Simulation summary

* TaVO4 (tantalum vanadium oxide) (Cmmm), double counting: following, bands: r2scan, kelvin: 600, wavelength: 633: r2SCAN+DMFT at 600 K with no U on the anions, paramagnetic, at long wavelengths long-wavelength index of refraction from dynamical mean-field theory 2.45
* MnCrVO6 (manganese chromium vanadium oxide) (P2_1): r2SCAN+DMFT at 600 K with no U on the anions, paramagnetic, at long wavelengths long-wavelength index of refraction from dynamical mean-field theory 2.93
* Fe2Pt2O7 (iron platinum oxide) (P-1), double counting: following, bands: pbesol, kelvin: 600, wavelength: 633: PBEsol+DMFT at 600 K with no U on the anions, paramagnetic, at long wavelengths long-wavelength index of refraction from dynamical mean-field theory 3.00
* CrTiVO6 (chromium titanium vanadium oxide) (Pc), double counting: following, bands: r2scan, kelvin: 600, wavelength: 633: r2SCAN+DMFT at 600 K with no U on the anions, paramagnetic, at long wavelengths long-wavelength index of refraction from dynamical mean-field theory 2.68